Q: What does optB88-vdW//rev-vdW-DF2 give for CH3 adsorbate on gamma-TiAl(110) (Al termination) precovered with Br at 7.3 nm⁻² (surface cell area 1.37 nm²) (remark: the same calculation in rev-vdW-DF2 missed its lab check on clean surfaces; the surface itself rearranges; an adsorbed state may be short-lived; the layer has a lower arrangement that the search missed; may include a further rebuilding of the surface)?
A: The adsorbate binding energy (negative = attractive) is -2.34 eV.

Task: estimate the r2SCAN-D4/SMD//B3LYP-D4 with 12 explicit outer waters result for [WOF3(H2O)2](aq) + e⁻ ⇌ [WF3(OH)2(H2O)]⁻(aq) (remark: the method's mean absolute error on like measurements is 0.30 V; a species may have a lower form).
Answer: standard reduction potential on the SHE scale -1.05 V

Task: estimate the r2SCAN on HSE06 geometries result for Zn_{Sn} in rutile SnO2 (P4_2/mnm, #136) (charge +2, spin 2, about C2v symmetry, nucleus: Sn with 6 O at 2.00 to 2.16 Å, 2.16 Å from the atom with the most spin, mean of 2 alike) (remark: a lower, rearranged state exists).
Answer: ∫(ρ↑ − ρ↓) dV over the atom's Voronoi cell -0.008 electrons

Q: What does PBEsol on HSE06 geometries give for Pt_{Al} in corundum (Al2O3) (charge -1, spin 1, about C3 symmetry, nucleus: Al with 6 O at 1.89 to 1.95 Å, 2.71 Å from the atom with the most spin)?
A: The e²qQ/h of ²⁷Al is 2.16 MHz and the ∫(ρ↑ − ρ↓) dV over the atom's Voronoi cell is -0.003 electrons.

Task: estimate the CCSD(T)//ωB97X-D3(BJ) result for the abstraction reaction Zn(C2H5)2 + O → Zn(C2H4)(C2H5) + OH in the gas phase (remark: the same calculation in ωB97M-V missed its lab check on activation energies; the saddle lies below the separated products; its basis overbinds saddles with such heavy atoms, so the barrier is probably too low).
Answer: transition-state enthalpy relative to the separated reactants at 298 K for the triplet pathway -91.0 kJ mol⁻¹

Q: What does r2SCAN+rVV10 give for an O atom (in C6H5CoO; bonded to C, and to Ni of the surface) of the adsorbed product of the step CoCp(CO)2 → Co(C5H5)(CO)* + CO* on bare Ni(111) (coverage 1.20 per nm²) (remark: the product may have lower forms)?
A: The O–C bond length is 1.23 Å, the adsorbate–surface O–Ni bond length is 2.03 Å and the z − z(top heavy atom of the adsorbate-free surface) is 2.0 Å.

Q: What does LAK on r2SCAN geometries give for a Zn atom (bonded to 4 O; to 5 O without the defect; 2.66 Å from the defect) at an O vacancy with one H 3.4 Å away (charge -1; as H on metal; the missing O was bonded to 3 In and 1 Zn; the metals nearest to the vacant site are In at 1.7 Å, Zn at 2.0 Å, Zn at 2.2 Å, Zn at 2.7 Å and Zn at 3.0 Å) in amorphous In-Zn oxide (In:Zn = 1:3) (remark: such values missed their lab check; a learned potential made the glass; it may ionize in a larger cell; metals trap two of the electrons, and in HSE06 such forms are almost never as stable as charge +1)?
A: The nuclear quadrupole coupling constant C_Q of ⁶⁷Zn is 14.9 MHz.

Q: What does PBEsol on r2SCAN geometries give for interstitial In (In_{i}) diffusion in TaC (Fm-3m, #225) (remark: not checked against measurements)?
A: The migration barrier in all three dimensions is 3.64 eV, the formation energy of the highest transition state for In migration, referenced to bulk In is 16.22 eV, the energy cost of the true interstitial over the most stable form, where it replaces a host atom on its site is 2.07 eV and the activation energy for migration as a true interstitial, with no stop on a host atom's site is 1.56 eV.

Q: What does r2SCAN+rVV10//rev-vdW-DF2 give for the reaction CNH2* → NH2* + C* on Al/Cu-terminated η2-CuAl(001) (axes b < c < a) (remark: the same calculation in rev-vdW-DF2 missed its lab check)?
A: The intrinsic activation energy of the surface step, from the adsorbed reactant is 0.81 eV.

Task: estimate the DFT-r2SCAN result for amorphous Ru80P20 with one added Bi atom (inserted into the largest voids, then relaxed, average over sites) (remark: not checked against measurements; a learned potential made the glass; other atoms move most in some hops).
Answer: solution energy at the easiest hop's saddle against bulk Bi 4.44 eV

Task: estimate the DFT-r2SCAN result for La_{Hf}–F_{O} in HfSiO4 (I4_1/amd, #141) (charge state 0, Cs symmetry).
Answer: fluorine–silicon bond distance in the defect center 1.642 Å and total spin magnetic moment 0 Bohr magnetons

Q: What does RPBE+D4 give for Cl diffusion along the coincidence interface of Cu(111) with two sheets of graphene (matched at 12:13 surface cells, rotated by 16.1°, graphene strained by -1.5% and -1.5%) (remark: the same calculation in r2SCAN missed its lab check; an idealized interface)?
A: The activation energy for diffusion along [-101] (including any defect formation energy) is 0.74 eV, the activation energy for diffusion along [1-21] (including any defect formation energy) is 0.74 eV, the change in diffusion activation energy from bulk to boundary (direction of lowest activation energy) is -1.31 eV and the Qgb − Qv + E_seg (minimum over directions, E_seg < 0 for segregation) is -3.66 eV.

Q: What does TASK on r2SCAN geometries give for ZnO (P63mc) with Mn on 2.78% of the Zn sites (1.2×10²¹ cm⁻³) (periodic array of neutral dopants, at the undoped r2SCAN lattice, no spin-orbit coupling) (remark: not checked against measurements)?
A: The net magnetic moment per dopant is 5 Bohr magnetons, the local magnetization on Mn is 4.55 Bohr magnetons and the spin magnetic moment on the atoms coordinating Mn is 0.10 Bohr magnetons.

Task: estimate the ωB97X-D3(BJ) result for the transition state of the gas-phase protolysis Al(C2H5)2(CH3O) + CH3OH → Al(C2H5)(CH3O)2 + C2H6 (singlet path).
Answer: magnitude of ν_imag 1266 1/cm, Al–H bond length (additional bond between the reactants) 1.79 Å, Mayer bond order for the additional inter-reactant Al-H bond 0.14 and total Hirshfeld charge of the reactant 1 fragment -0.04 e

Q: What does harmonic transition-state theory on rev-vdW-DF2 give for the surface step HI_ads → H_ads + I_ads on tetragonal MoSi2(112) (Si-terminated) with 6.5 I per nm² preadsorbed (surface cell area 1.24 nm²) (remark: this method missed its lab check on clean surfaces' barriers; the layer has a lower arrangement that the search missed; the surface itself rearranges)?
A: The log10 of the unblocked reaction probability per gas-surface encounter at 300 °C (no blocking by the layer) is -2.2.

Task: estimate the binary-encounter-Bethe (BEB) theory on Hartree-Fock orbitals with an ωB97M-V threshold result for gaseous Zr(NMe2)3(OSiH3) (name: tris(dimethylamido)(siloxo)zirconium) (remark: not checked against measurements).
Answer: total electron-impact ionization cross section at 50 eV 30.6 Å², total electron-impact ionization cross section at 70 eV 32.7 Å², total electron-impact ionization cross section at 100 eV 32.0 Å², total electron-impact ionization cross section at 200 eV 25.6 Å², total electron-impact ionization cross section at 500 eV 15.1 Å² and total electron-impact ionization cross section at 1000 eV 9.14 Å²

Task: estimate the DFT-r2SCAN result for a Zn atom (bonded to 5 O; 3.72 Å from the defect) at an O vacancy (charge 0; the missing O was bonded to 2 In and 1 Zn; nearest metals In at 1.8 Å, Zn at 2.0 Å, In at 2.1 Å, In at 3.5 Å and Ga at 3.5 Å) in amorphous In-Ga-Zn-O (In:Ga:Zn = 4:2:3) (remark: not checked against measurements; a learned potential made the glass; with the core hole its sign may differ).
Answer: initial-state Zn 1s binding energy relative to the average for zinc in the defect-free film -0.09 eV and initial-state ΔBE(Zn 1s) vs. the same atom without the defect 0.01 eV

Task: estimate the r2SCAN + Landauer transport result for titanium substituting for Sc at the Σ3 (112)[1-10] symmetric tilt grain boundary in L1₂ Al3Sc (solute concentration per unit boundary area: 1.22 nm⁻²) (remark: this method missed its lab check on pure metals' clean boundaries; may not be converged).
Answer: change in specific resistance relative to the clean grain boundary 0.040 fΩ m², areal resistance 1.81 fΩ m², electron reflection coefficient R (mean) 50.5 % and G/A (Landauer) 0.2784 ×10¹⁵ S/m²

Task: estimate the RPBE + defect scattering theory result for an added Ag atom in CoSi2 (Fm-3m, #225) (Co-site kick-out, with the displaced Co kept in the cell) (remark: not checked against measurements; less reliable, as a host atom has left its site).
Answer: residual resistivity increase per at.% of defects, dilute limit 16.3 μΩ cm per at.%

Q: What does r2SCAN on HSE06 geometries give for Cu on Mg's site in MgO (Fm-3m) (charge +1, spin 1, about Oh symmetry, nucleus: Mg with 6 O at 2.08 to 2.11 Å, 2.98 Å from the atom with the most spin, mean of 12 alike) (remark: the isotropic part lacks core polarization)?
A: The ²⁵Mg Fermi contact term a_iso is 0.47 MHz and the b(²⁵Mg) = (A∥ − a)/2 is -0.11 MHz.

Task: estimate the HSE06 ΔSCF result for a Si atom (bonded to 4 O at 1.59 to 1.69 Å; 2.5 Å from the defect's centre; 0.9 Å into the amorphous SiO2 from the SiO2/Hf0.5Zr0.5O2 interface nearest the channel's lower face) at interstitial H (charge -1; 1.6 Å into the amorphous Hf0.5Zr0.5O2 from the SiO2/Hf0.5Zr0.5O2 interface nearest the channel's lower face) in a stack of Hf0.5Zr0.5O2/SiO2/(001) Si heterostructure (remark: atoms' shifts narrowly missed their lab check; one small model of the interface; includes a wider rearrangement of the stack; the frozen core made Si's shifts 12% too large in test molecules).
Answer: Si 2p core-level shift relative to the same atom in the defect-free structure -0.18 eV

Task: estimate the PBE0-D3(BJ)//ωB97X-D3(BJ) result for the gas-phase ligand exchange BBr3 + SiCl(CH3)3 → BBr2Cl + SiBr(CH3)3 (remark: not checked against measurements).
Answer: singlet TS enthalpy relative to isolated reactants (T = 298 K) 90.8 kJ mol⁻¹

Task: estimate the r2SCAN on HSE06 geometries result for Cd_{Ga}–Al_{Ga} in GaN (charge 0, spin 1/2, about Cs symmetry, nucleus: Al with 4 N at 1.85 to 1.91 Å, part of the defect, 3.38 Å from the atom with the most spin).
Answer: e²qQ/h of ²⁷Al -2.92 MHz and ∫(ρ↑ − ρ↓) dV over the atom's Voronoi cell 0.000 electrons

Task: estimate the RPBE//rev-vdW-DF2 result for the reaction Al(CH3)3* → Al(CH3)2* + CH3* on Al/Ir-terminated IrAl(110) precovered with 9.8 F per nm² (1.02 nm² cell) (remark: the surface itself rearranges; the layer rearranges into a higher form than its reference, and a lower one may exist; an adsorbed state may be short-lived; it may split as it lands; the layer has a lower arrangement that the search missed; the search may have missed a lower arrangement of the layer; may include a further rebuilding of the surface; an earlier saddle may be higher).
Answer: intrinsic activation energy of the surface step, from the adsorbed reactant 0.15 eV